Compound  Symmetry  System  Functional  Result
LuGdRbCsO$_{4}$  Pmma  -  r²SCAN+rVV10  incompressibility 91 GPa
NbBa$_{2}$O$_{4}$  I4/mmm  -  r²SCAN+rVV10  V/N 16 Å³ per atom
Ca8In2O11  Cmcm  -  DFT (r2SCAN)  V/N 13 Å³ per atom
cubic Sr2Si  Fm-3m  (111) surface  the study of adsorption in HSE06+D4 (starting from r²SCAN's structures)  HSE06+D4 adsorption energy of sulfur -2.37 eV
La$_{5}$Si$_{4}$  Pnma  -  DFT (r2SCAN)  formation energy -0.8 eV per atom
Ga7Al7BiAs13  No. 146  -  r²SCANh  net spin moment 0.0 μB per atom
MgGd$_{2}$O$_{2}$Se$_{2}$  R$\bar{3}$m  -  DFT (r2SCAN)  calculated E$_{g}$ 2.5 eV
RuTeSe  P2$_{1}$3  (201)-oriented surface  r²SCAN+rVV10  E$_{surf}$ 1.5 J/m²
alpha-Co  P6$_{3}$/mmc  (0001)-oriented surface  RPBE  RPBE-calculated hydrogen adsorption energy ΔE_H* -0.38 eV; RPBE-calculated nitrogen adsorption energy ΔE_N* -0.05 eV; ΔE_H* − ΔE_N* (RPBE) -0.33 eV
Tl4AlBr3Cl4  P63  (11-20) surface  r²SCAN+rVV10  E$_{surf}$ 0.2 J/m²
CoNb$_{2}$Si$_{2}$  C2/m  -  DFT (r2SCAN)  V/N 14 Å³ per atom
Tl$_{2}$La$_{3}$  P4/mbm  -  DFT (r2SCAN)  incompressibility 47 GPa